At the transition-state theory on ωB97M-V//r²SCAN+rVV10 level, the reaction O-H* + Ru(cymene)(chd) → O-Ru(chd)(cymene·H)* (Ru(cymene)(chd) = (1,3-cyclohexadiene)(p-cymene)ruthenium) on hydroxylated m-ZrO<sub>2</sub>(-111) with 4.5 bridging OH/nm² (1.33 nm² surface unit cell, gas-phase pressure of 10 Pa) (remark: r2SCAN+rVV10 missed its lab check on sticking probabilities; a lower path may exist; the product can fall back, so it assumes a further step that takes 1 s; with estimated vibrations) shows a log10 of the net rate per site in s⁻¹, ignoring competing reactions (150 °C) of -18.0, a log10 of the net rate per site in s⁻¹, ignoring competing reactions (250 °C) of -17.2, a log10 of the net rate per site in s⁻¹, ignoring competing reactions (350 °C) of -16.9 and a log10 of the net rate per site in s⁻¹, ignoring competing reactions (450 °C) of -16.6.
According to transition-state theory on rev-vdW-DF2//r²SCAN+rVV10, the reaction [C4H12O3Si]* + Mo(CO)6 → [C4H12O3Si]Mo(CO)5* + CO at a full inhibitor layer of butyltrihydroxysilane (bound by Si(nBu)(OH)3 → SiC4H11O3* + ½ H2; 5.2 per nm²) on Mo(110) (clean surface) (1.54 nm² surface unit cell, gas-phase pressure of 10 Pa) (remark: not checked against measurements; from a constrained structure, not a true saddle; the final products' energy is unknown; the reference layer relaxed to a lower form; with estimated vibrations) has a log10 of the net rate per site in s⁻¹, ignoring competing reactions (150 °C) of -59.1, a log10 of the net rate per site in s⁻¹, ignoring competing reactions (250 °C) of -48.5 and a log10 of the net rate per site in s⁻¹, ignoring competing reactions (350 °C) of -41.3.
At the transition-state theory on rev-vdW-DF2//r²SCAN+rVV10 level, the reaction O-[C10H23Si]* + MoO2Cl2 → O-MoOCl2(O[C10H23Si])* at a full inhibitor layer of (dimethylamino)dimethyl(octyl)silane (bound by SiMe2(nOct)(NMe2) + H* → SiC10H23* + C2H7N; 2.8 per nm²), less one molecule per cell, on amorphous SiO2 with 4.1 OH per nm² (1.45 nm² cell, gas at 10 Pa) (remark: not checked against measurements; one patch of a glass that a learned potential made; the product can fall back, so it assumes a further step that takes 1 s; the reference layer relaxed to a lower form; the slab has a lower form; with estimated vibrations) shows a log10 of the net rate per site in s⁻¹, ignoring competing reactions (250 °C) of -13.4, a log10 of the net rate per site in s⁻¹, ignoring competing reactions (400 °C) of -13.1 and a log10 of the net rate per site in s⁻¹, ignoring competing reactions (550 °C) of -13.4.
At the transition-state theory on optB88-vdW//r²SCAN+rVV10 level, the reaction Mo(C6H6)* + H2 → Mo(H2)* + C6H6 (with the co-reactant's H-H bond parted) on AlN(0001), with NH2 on three in four of the top Al atoms and NH3 on the rest, carrying the product of Mo(C6H6)2 → Mo(C6H6)* + C6H6 (1.00 nm² surface unit cell, gas-phase pressure of 10 Pa) (remark: not checked against measurements; a lower path may exist; from a constrained structure, not a true saddle; its electronic state is in doubt; the polar slab has an unscreened field; the precursor's own reaction is doubtful; with estimated vibrations) shows a log10 of the net rate per site in s⁻¹, ignoring competing reactions (150 °C) of -15.0, a log10 of the net rate per site in s⁻¹, ignoring competing reactions (250 °C) of -11.0, a log10 of the net rate per site in s⁻¹, ignoring competing reactions (350 °C) of -8.5 and a log10 of the net rate per site in s⁻¹, ignoring competing reactions (450 °C) of -6.7.
At the transition-state theory on r²SCAN+rVV10 level, the reaction Co(CO)3(NO) → Co(CO)2(NO)* + CO* on Ru(0001) (clean surface) (1.01 nm² surface unit cell, gas-phase pressure of 10 Pa) (remark: this method missed its lab check on sticking probabilities; the product can fall back, so it assumes a further step that takes 1 s; the saddle may be that of another motion) shows a log10 of the net rate per site in s⁻¹, ignoring competing reactions (150 °C) of 1.6, a log10 of the net rate per site in s⁻¹, ignoring competing reactions (250 °C) of 1.5, a log10 of the net rate per site in s⁻¹, ignoring competing reactions (350 °C) of 1.5 and a log10 of the net rate per site in s⁻¹, ignoring competing reactions (450 °C) of 1.5.
According to transition-state theory on r²SCAN+rVV10, the reaction C4H9S* → C4H9* + S* at a full inhibitor layer of butanethiol (bound by BuSH → C4H9S* + H*; 2.5 per nm²) on bare TiC(100) surface (surface cell area 1.21 nm²) (remark: this method missed its lab check on layers' densities and losses; a product that is written as adsorbed lies loose; the loss may only thin the layer; the product can fall back, so it assumes a further step that takes 1 s; the products may lie far above their lowest places; with estimated vibrations) has a log10 of the net rate per site in s⁻¹, ignoring competing reactions (150 °C) of -3.6, a log10 of the net rate per site in s⁻¹, ignoring competing reactions (250 °C) of -2.7, a log10 of the net rate per site in s⁻¹, ignoring competing reactions (350 °C) of -2.1 and a log10 of the net rate per site in s⁻¹, ignoring competing reactions (450 °C) of -1.7.
At the transition-state theory on r²SCAN+rVV10 level, the reaction [C6H6N]* + AlEt3 → Et* + [C6H6N]AlEt2 (AlEt3 = triethylaluminium) at a full inhibitor layer of aniline (bound by aniline → C6H6N* + ½ H2; 5.4 per nm²), less one molecule per cell, on Cu(111) (clean surface) (1.48 nm² surface unit cell, gas-phase pressure of 10 Pa) (remark: not checked against measurements; a lower path may exist; from a constrained structure, not a true saddle; the final products' energy is unknown; with estimated vibrations) shows a log10 of the net rate per site in s⁻¹, ignoring competing reactions (150 °C) of -23.2, a log10 of the net rate per site in s⁻¹, ignoring competing reactions (250 °C) of -19.1 and a log10 of the net rate per site in s⁻¹, ignoring competing reactions (350 °C) of -16.3.
At the transition-state theory on rev-vdW-DF2//r²SCAN+rVV10 level, the reaction O-H* + Ru(EtCp)(NC4H4) → O-Ru(NC4H4)* + EtCpH (Ru(EtCp)(NC4H4) = (ethylcyclopentadienyl)(pyrrolyl)ruthenium) on amorphous Al2O3 with 7.2 OH per nm² (1.11 nm² cell, gas at 10 Pa) (remark: this method missed its lab check on sticking probabilities; a lower path may exist; an upper limit; one patch of a glass that a learned potential made; the slab has a lower form) shows a log10 of the net rate per site in s⁻¹, ignoring competing reactions (150 °C) of -19.4, a log10 of the net rate per site in s⁻¹, ignoring competing reactions (250 °C) of -12.8 and a log10 of the net rate per site in s⁻¹, ignoring competing reactions (450 °C) of -9.0.
According to transition-state theory on rev-vdW-DF2//r²SCAN+rVV10, the reaction O-H* + Ru(EtCp)(dmpd) → O-Ru(dmpd)* + EtCpH (Ru(EtCp)(dmpd) = (2,4-dimethylpentadienyl)(ethylcyclopentadienyl)ruthenium) on amorphous MoO<sub>3</sub> surface bearing 4.1 OH groups per square nanometer, a model of the native oxide on Mo metal (1.46 nm² surface unit cell, gas-phase pressure of 10 Pa) (remark: this method missed its lab check on sticking probabilities; a spin crossing wasn't calculated; an approximate top, which may be no true saddle; an electron probably moves on adsorption; its electronic state is in doubt; one patch of a glass that a learned potential made; the adsorbed molecule is an ion; the path was followed in a higher electronic state; with estimated vibrations) has a log10 of the net rate per site in s⁻¹, ignoring competing reactions (150 °C) of -3.8, a log10 of the net rate per site in s⁻¹, ignoring competing reactions (250 °C) of -2.7, a log10 of the net rate per site in s⁻¹, ignoring competing reactions (350 °C) of -2.6 and a log10 of the net rate per site in s⁻¹, ignoring competing reactions (450 °C) of -2.4.
According to transition-state theory on HSE06-D3(BJ)//r²SCAN+rVV10, the reaction Ru(tmm)(CO)3 → C7H5O3Ru* + H* (by C-H scission; Ru(tmm)(CO)3 = tricarbonyl(trimethylenemethane)ruthenium) at a full inhibitor layer of butanethiol (bound by BuSH + OH* → C4H9S* + H2O; 5.7 per nm²) on wurtzite CoO(0001) with 5.7 bridging OH per nm² (a model of cobalt's native oxide) (1.40 nm² cell, gas at 10 Pa) (remark: not checked against measurements; a structure isn't fully relaxed; from a constrained structure, not a true saddle; the final products' energy is unknown; with estimated vibrations) has a log10 of the net rate per site in s⁻¹, ignoring competing reactions (150 °C) of -79.2, a log10 of the net rate per site in s⁻¹, ignoring competing reactions (250 °C) of -64.2 and a log10 of the net rate per site in s⁻¹, ignoring competing reactions (350 °C) of -54.0.
According to transition-state theory on r²SCAN+rVV10, the reaction Ru(dmbd)(CO)3 → Ru(dmbd)(CO)2* + CO (Ru(dmbd)(CO)3 = tricarbonyl(2,3-dimethylbutadiene)ruthenium) on OH-covered m-HfO<sub>2</sub>(-111) (terminal hydroxyls: 2.3 nm⁻², bridging hydroxyls: 2.3 nm⁻²) (1.31 nm² surface unit cell, gas-phase pressure of 10 Pa) (remark: this method missed its lab check on sticking probabilities; with estimated vibrations) has a log10 of the net rate per site in s⁻¹, ignoring competing reactions (150 °C) of -7.1, a log10 of the net rate per site in s⁻¹, ignoring competing reactions (250 °C) of -6.0, a log10 of the net rate per site in s⁻¹, ignoring competing reactions (350 °C) of -5.3 and a log10 of the net rate per site in s⁻¹, ignoring competing reactions (450 °C) of -4.7.
At the transition-state theory on rev-vdW-DF2//r²SCAN+rVV10 level, the reaction Ru(chd)(cymene·H)* + H2 → Ru(cymene·H)(H2)* + chd on amorphous WO3 with 4.1 OH per nm² (a model of tungsten's native oxide), carrying the product of O-H* + Ru(cymene)(chd) → O-Ru(chd)(cymene·H)* (1.46 nm² surface unit cell, gas-phase pressure of 10 Pa) (remark: not checked against measurements; a higher saddle may lie on the way; a lower path may exist; an unconfirmed saddle; from a constrained structure, not a true saddle; one patch of a glass that a learned potential made; with estimated vibrations) shows a log10 of the net rate per site in s⁻¹, ignoring competing reactions (150 °C) of -10.2, a log10 of the net rate per site in s⁻¹, ignoring competing reactions (250 °C) of -7.4, a log10 of the net rate per site in s⁻¹, ignoring competing reactions (350 °C) of -5.6 and a log10 of the net rate per site in s⁻¹, ignoring competing reactions (450 °C) of -4.2.
At the transition-state theory on r²SCAN+rVV10 level, the reaction Hf(NMe2)4 → Hf(NMe2)3* + NMe2* (Hf(NMe2)4 = tetrakis(dimethylamido)hafnium) at a full inhibitor layer of imidazole (bound by imidazole → C3H3N2* + ½ H2; 6.1 per nm²) on W(110) (clean surface) (1.48 nm² surface unit cell, gas-phase pressure of 10 Pa) (remark: not checked against measurements; from a constrained structure, not a true saddle; the final products' energy is unknown; with estimated vibrations) shows a log10 of the net rate per site in s⁻¹, ignoring competing reactions (150 °C) of -63.5, a log10 of the net rate per site in s⁻¹, ignoring competing reactions (250 °C) of -52.7 and a log10 of the net rate per site in s⁻¹, ignoring competing reactions (350 °C) of -45.4.
According to transition-state theory on optB88-vdW//r²SCAN+rVV10, the reaction [C4H7O2]* + Ru(EtCp)2 → EtCp* + [C4H7O2]Ru(EtCp)* (Ru(EtCp)2 = bis(ethylcyclopentadienyl)ruthenium) at a full inhibitor layer of butanoic acid (bound by nPrCOOH → C4H7O2* + ½ H2; 5.6 per nm²), less one molecule per cell, on bare TiN(100) surface (1.78 nm² surface unit cell, gas-phase pressure of 10 Pa) (remark: not checked against measurements; a lower path may exist; from a constrained structure, not a true saddle; the final products' energy is unknown; with estimated vibrations) has a log10 of the net rate per site in s⁻¹, ignoring competing reactions (150 °C) of -58.1, a log10 of the net rate per site in s⁻¹, ignoring competing reactions (250 °C) of -47.2 and a log10 of the net rate per site in s⁻¹, ignoring competing reactions (350 °C) of -39.7.
According to transition-state theory on ωB97M-V//r²SCAN+rVV10, the reaction Ru(PhEt)* + H2 → Ru(PhEt)(H2) (which leaves the surface, with the co-reactant's H-H bond parted) on amorphous Si3N4 with 4.3 NH2 and 4.3 NH per nm², carrying the product of Ru(PhEt)(Et-chd) → Ru(PhEt)* + Et-chd (1.16 nm² surface unit cell, gas-phase pressure of 10 Pa) (remark: not checked against measurements; a higher saddle may lie on the way; a lower path may exist; a spin crossing wasn't calculated; a structure isn't fully relaxed; an upper limit; includes a rearrangement of the surface; its edge-sharing tetrahedra may be unusually reactive; its electronic state is in doubt; one patch of a glass that a learned potential made; the final products' energy is unknown; the precursor's own reaction is doubtful; the reference surface relaxed to a lower form; the slab has a lower form; the surface rearranged as it relaxed) has a log10 of the net rate per site in s⁻¹, ignoring competing reactions (150 °C) of -2.7, a log10 of the net rate per site in s⁻¹, ignoring competing reactions (250 °C) of -1.6, a log10 of the net rate per site in s⁻¹, ignoring competing reactions (350 °C) of -0.8 and a log10 of the net rate per site in s⁻¹, ignoring competing reactions (450 °C) of -0.2.
At the transition-state theory on HSE06-D3(BJ)//r²SCAN+rVV10 level, the reaction Si-H* + Ru(PhEt)(Et-chd) → Si-Ru(PhEt)(Et-chd·H)* (Ru(PhEt)(Et-chd) = (1-ethyl-1,4-cyclohexadiene)(ethylbenzene)ruthenium) on H-terminated 4H-SiC(0001) (one H per surface Si atom) (0.98 nm² surface unit cell, gas-phase pressure of 10 Pa) (remark: r2SCAN+rVV10 missed its lab check on sticking probabilities; a lower path may exist; crowded by its periodic images; its electronic state is in doubt; on the hexagonally stacked one of this polytype's two terraces; the path was followed in a higher electronic state; the product can fall back, so it assumes a further step that takes 1 s; the saddle may be that of another motion; with estimated vibrations) shows a log10 of the net rate per site in s⁻¹, ignoring competing reactions (150 °C) of -27.7, a log10 of the net rate per site in s⁻¹, ignoring competing reactions (250 °C) of -22.4, a log10 of the net rate per site in s⁻¹, ignoring competing reactions (350 °C) of -18.8 and a log10 of the net rate per site in s⁻¹, ignoring competing reactions (450 °C) of -16.2.